{"formula": "hexagonal AlSc2N", "sg": "P63/mmc", "case": "zinc replacing aluminum, sublattice concentration 1/8", "xc": "DFT (PBEsol)", "density of states N(E) averaged over approximately EF ± 0.4 eV [states/eV per atom]": 0.615}
{"formula": "monoclinic TaTe4", "sg": "C2/c", "case": "lutetium replacing tantalum, sublattice concentration 1/6", "xc": "r2SCAN+rVV10", "remark": "doubtful: it includes the strain energy of another functional's geometry", "substitutional energy [eV]": -2.26}
{"formula": "tetragonal GaNa3I4(100)", "sg": "I4/mmm", "case": "6.4 Å thick", "xc": "hybrid DFT (HSE06)", "avg. NN distance rNN [Å]": 3.123, "vertical distance between the film's topmost and bottommost nuclei [Å]": 3.598, "separation of the closest pair of atoms [Å]": 3.118}
{"formula": "hexagonal Zn2Ni6Ge(10-10)", "sg": "P-62m", "case": "5.9 Å thick", "xc": "r2SCAN+rVV10", "surface energy [J m⁻²]": 2.24}
{"formula": "Ti2ZrHfS8", "case": "two-dimensional crystal", "xc": "hybrid DFT (HSE06)", "IP [eV]": 6.74}
{"formula": "Ti3FeS6", "sg": "P-31c", "case": "neutral Fe-on-Ti antisite (site 2 of 2), 40-atom cell, from the pure elements", "xc": "DFT (r2SCAN)", "formation energy E_f [eV]": 2.99}
{"formula": "trigonal Cd3MgS3Se", "sg": "P3m1", "xc": "MACE-MPA-0 (machine-learned potential)", "V/N [Å3/atom]": 26.5}
{"formula": "trigonal Nb3Ta2C2N3", "sg": "P3m1", "case": "neutral carbon self-interstitial, supercell size: 40 atoms", "xc": "DFT (r2SCAN)", "density of states N(E) averaged over approximately EF ± 0.4 eV [states/eV per atom]": 0.281}